Compound  Symmetry  Case  Theory  Result
MgZnSe2  P-4m2  +2.25% biaxial strain in the (001) plane  PET-OMat-S (machine-learned potential)  strain-induced change in total energy 4.543 meV per atom; ⟨σ_∥⟩ (tension positive) 1.243 GPa
Hf4RhIn  P4/mmm  -1.2% biaxial strain in the (001) plane  PET-OMAD-S (machine-learned potential)  strain-induced change in total energy 0.760 meV per atom; ⟨σ_∥⟩ (tension positive) -0.451 GPa
Cd5 S3 Se1 Te2 Zn1  Cm, no. 8  -1% (010) biaxial strain  PET-OMAD-S (machine-learned potential)  strain-induced change in total energy 1.267 meV per atom; ⟨σ_∥⟩ (tension positive) -0.736 GPa
BaB2GeO6  R-3  -1.5% uniaxial strain along [0001]  r²SCAN+D3(BJ)  strain-induced change in total energy 0.554 meV per atom; uniaxial stress (tension positive) -1.026 GPa
Ge1 Mg1 O3  P2_1/m, no. 11  +1.2% (001) biaxial strain  r²SCAN+D3(BJ)  strain-induced change in total energy 2.833 meV per atom; ⟨σ_∥⟩ (tension positive) 3.159 GPa
wolframite-type MgMoO4  P2/c, no. 13  -1.2% (001) biaxial strain  DFT-PBEsol  strain-induced change in total energy 2.402 meV per atom; ⟨σ_∥⟩ (tension positive) -2.993 GPa
Al4 In2 P3 Sb3  P3m1, no. 156  (11-20) plane strained biaxially by -3%, remaining dimensions unchanged  MACE-MPA-0 (machine-learned potential)  strain-induced change in total energy 23.32 meV per atom; ⟨σ_∥⟩ (tension positive) -5.004 GPa
B1 Cl1 Se1  Amm2, no. 38  [010] axis strained uniaxially by -1%  rVV10  strain-induced change in total energy 0.150 meV per atom; uniaxial stress (tension positive) -0.200 GPa
ordered Ta0.5Nb0.5As0.5P0.5  Pc, no. 7  (010) plane strained biaxially by +1.5%, remaining dimensions unchanged  Hartree-Fock  strain-induced change in total energy 10.93 meV per atom; ⟨σ_∥⟩ (tension positive) 6.582 GPa
wurtzite BeTe  -  +1.5% (11-20) biaxial strain  WC  strain-induced change in total energy 3.825 meV per atom; ⟨σ_∥⟩ (tension positive) 1.976 GPa
ceria (CeO2)  Fm-3m, no. 225  [001] axis strained uniaxially by +1.5%  SOGGA  strain-induced change in total energy 2.584 meV per atom; uniaxial stress (tension positive) 4.574 GPa
fergusonite LaNbO4  -  [001] axis strained uniaxially by -1.6%  DFT-PBEsol  strain-induced change in total energy 1.678 meV per atom; uniaxial stress (tension positive) -2.501 GPa